DFT results

With HSE, we obtain for PaAgSbN [P4/nmm] a computed VBM–CBM gap of 0.00 eV.

With HSE, we obtain for RbBi(SeO₄)₂ [R-3] a computed VBM–CBM gap of 4.80 eV.